First-principles data

Compound & Method & Remark & Result \\
\hline
film of rhombohedral SmSI(0001) on tetragonal SnO$_{2}$(100) & r2SCAN+rVV10 with HSE06 band edges & 4f levels left out & barrier height for holes going from SmSI to SnO$_{2}$ 2.35 eV; barrier height for electrons going from SnO$_{2}$ to SmSI 2.67 eV \\
cubic HfRu(110) on a trigonal HfS$_{2}$(0001) substrate & r2SCAN+rVV10 & - & minimum atom–atom distance between film and substrate 2.36 Å; interfacial dipole energy -0.632 eV \\
hexagonal MoN(11$\bar{2}$0) on a rhombohedral ZrCl$_{2}$(0001) substrate & r2SCAN+rVV10 & this method failed a lab check: work of separation & work of separation W$_{sep}$ 0.514 J/m2 \\
orthorhombic LaScO$_{3}$(100) on a cubic Mg$_{2}$Ge(110) substrate & r2SCAN+rVV10 & - & work of separation W$_{sep}$ 1.06 J/m2; minimum atom–atom distance between film and substrate 2.00 Å; interfacial dipole energy -1.46 eV \\